Calculated properties

Q: What does r²SCAN+rVV10 give for a surface Ru atom (bonded to 2 O and 9 Ru, and to Ti of the adsorbate; 1.3 Å below the adsorbate-free surface's top heavy atom) beside reacted TiCl4 (split into Cl3Ti (on O and Ru) and Cl (on Ru)) on (2×2)-O_hcp/Ru(0001) at θ_O = 0.25 (adsorbed at an areal density of 0.99/nm²) (remark: other products may be lower)?
A: The shortest Ru-O bond distance is 2.17 angstrom, the distance from Ru to its farthest bonded O neighbor is 2.25 angstrom, the length of the shortest ruthenium–ruthenium bond is 2.53 angstrom, the upper end of the Ru–Ru bond-length range is 2.78 angstrom and the surface–adsorbate Ru–Ti bond length is 2.67 angstrom.